DFT results

formula; symmetry; method; result
MgO12Si4Ti2; P1, #1; r2SCAN+U; "average Bader volume of Mg 5.2 Å³; average Bader volume of Ti 8.2 Å³; average Bader volume of Si 2.8 Å³; average Bader volume of O 15.2 Å³"
Ra2PtH6 (radium platinum hydride); Cmce, #64; r2SCAN; "average Bader volume of Ra 30.1 Å³; average Bader volume of Pt 24.5 Å³; average Bader volume of H 9.6 Å³"
intermetallic ZrNi2In5; I4/mmm, #139; r2SCAN; "average Bader volume of Zr 17.6 Å³; average Bader volume of Ni 14.2 Å³; average Bader volume of In 20.7 Å³"
Ca3SiN; Pm-3m; r2SCAN; "average Bader volume of Ca 14.4 Å³; average Bader volume of Si 47.4 Å³; average Bader volume of N 19.2 Å³"
Ta2NiB2 (tantalum nickel boride); P4/mbm, #127; r2SCAN; "average Bader volume of Ta 12.2 Å³; average Bader volume of Ni 11.7 Å³; average Bader volume of B 9.8 Å³"
I3NRh2Sr6; C2/m, #12; r2SCAN+rVV10; "average Bader volume of Sr 20.3 Å³; average Bader volume of Rh 39.2 Å³; average Bader volume of N 23.9 Å³; average Bader volume of I 47.2 Å³"
Sc4SnS2 (scandium tin sulfide); Cmcm, #63; r2SCAN; "average Bader volume of Sc 13.4 Å³; average Bader volume of Sn 39.4 Å³; average Bader volume of S 25.3 Å³"
Cu3(PO4)2; P-1; r2SCAN; "average Bader volume of Cu 10.5 Å³; average Bader volume of P 2.8 Å³; average Bader volume of O 13.2 Å³"
C6H4S4; P21/c; r2SCAN+rVV10; "average Bader volume of C 11.3 Å³; average Bader volume of H 6.5 Å³; average Bader volume of S 23.7 Å³"
CsInP2S7; C2, #5; r2SCAN+rVV10; "average Bader volume of Cs 37.3 Å³; average Bader volume of In 15.3 Å³; average Bader volume of P 10.2 Å³; average Bader volume of S 30.3 Å³"
C8H13BaCoNO10; P-1, #2; r2SCAN+U+rVV10; "average Bader volume of Ba 24.3 Å³; average Bader volume of Co 10.0 Å³; average Bader volume of C 6.5 Å³; average Bader volume of O 15.9 Å³; average Bader volume of N 8.9 Å³; average Bader volume of H 4.6 Å³"
Ba2Ir3CuSb4; P-4m2; r2SCAN; "average Bader volume of Ba 24.6 Å³; average Bader volume of Ir 25.0 Å³; average Bader volume of Cu 16.2 Å³; average Bader volume of Sb 23.2 Å³"